First-principles data

We ran r2SCAN+rVV10 on a gain peak (mostly the antisymmetric C-H stretch of CH3 bonded to N) in the infrared difference spectrum (after less before, reacting groups only, field normal to the surface, 20 cm-1 line width) of the step N-H* + HfCp(NMe2)3 → N-Hf(C5H5)(NMe2)2* + HNMe2 on NH2/NH-terminated β-Si3N4(0001) (6.0 NH2 nm⁻², 6.0 NH nm⁻²) (lateral cell size 1.5 nm²) (remark: not checked against measurements; the product may have lower forms) and found that its increase in infrared intensity per cell (equivalent single line of the same height) is 26 km/mol.
We ran r2SCAN+rVV10 on a gain peak (mostly the antisymmetric Si-H stretch of SiH3 bonded to Si) in the infrared difference spectrum (after less before, reacting groups only, field normal to the surface, 20 cm-1 line width) of the step Si2H6(g) → Si2H5* + H* (at the two atoms of one dimer (bare Si and bare Si)) on otherwise H-terminated Si(001)-2×1 (lateral cell size 2.4 nm²) (remark: not checked against measurements; this method's intensities are noisy on Si and Ge, and weak ones by twofold or more; the product may have lower forms) and found that its increase in infrared intensity per cell (equivalent single line of the same height) is 66 km/mol.
We ran r2SCAN+rVV10 on a gain peak (mostly the O-H stretch of hydrogen-bonded OH bonded to Si) in the infrared difference spectrum (after less before, reacting groups only, field normal to the surface, 20 cm-1 line width) of the step O-H* + SiMe3Cl → O-SiMe3* + HCl on a-SiO2 surface at a coverage of 4.1 OH/nm² (lateral cell size 1.5 nm²) (remark: not checked against measurements; one small patch, and a learned potential made the glass; the product may have lower forms) and found that its increase in infrared intensity per cell (equivalent single line of the same height) is 23 km/mol.